{"formula": "trigonal MoSiGe", "sg": "P3_212, #153", "xc": "hybrid DFT (HSE06)", "lowest zone-centre optic mode frequency (negative when imaginary) [cm^-1]": 158.0}
{"formula": "tetragonal CuNiIr", "sg": "I4mm, #107", "case": "at 10 GPa", "xc": "DFT-PBEsol", "D(E) averaged from about 0.2 eV below to about 0.2 eV above E_F [states/eV per atom]": 1.246, "mean Fermi velocity ⟨v_F⟩ [10⁵ m/s]": 2.752}
{"formula": "rhombohedral GeSb2Se2Te2", "sg": "R-3m, #166", "case": "+1% biaxial strain in the (10-10) plane", "xc": "DFT (r2SCAN)", "lattice constant a [Å]": 4.140, "c [Å]": 38.79, "volumetric mass density [g/cc]": 6.254, "mean NN distance [Å]": 2.903, "shortest center-to-vertex distance in the Se coordination polyhedron [Å]": 2.811, "distance from selenium to the furthest atom in its first coordination sphere [Å]": 3.155}
{"formula": "cubic Cr2Ta", "sg": "Fd-3m, #227", "case": "+1% uniaxial strain along [111]", "xc": "BEEF-vdW", "calculated band gap E_g [eV]": 0.00}